| crystal | symmetry | case | method | binding energy (BE) of one additional He atom [eV] | partial atomic volume of a single added He atom [Å3] | net cell magnetic moment change ΔM for one added He atom [Bohr magnetons] |
|---|---|---|---|---|---|---|
| Yb2HfTa2C5 | P2/m | He interstitial | DFT (r2SCAN) | -0.97 | 3.4 | 1.01 |
| BeAl4B2O10 | P2_1/c | He interstitial | DFT (r2SCAN) | -2.40 | 5.8 | 0.00 |
| Hf3GaN | Cmcm | He interstitial | DFT (r2SCAN) | -2.99 | 5.1 | 0.00 |
| Nb3TeS3 | P6_3/m | He interstitial | r²SCAN+rVV10 | 0.04 | -0.4 | 0.00 |
| CaSc8Pt10 | I4/m | He interstitial | DFT (r2SCAN) | -0.63 | 2.7 | 0.00 |
| niobium(V) oxide | C2/m | He interstitial | DFT (r2SCAN) | -0.13 | -0.7 | 0.00 |
| NaCe2Y5Th2N10 | P3m1 | interstitial He | DFT (r2SCAN) | -0.51 | 2.7 | 0.00 |
| RbZrTi4NbSi10As2 | Imm2 | interstitial He | DFT (r2SCAN) | -0.76 | 6.6 | 0.00 |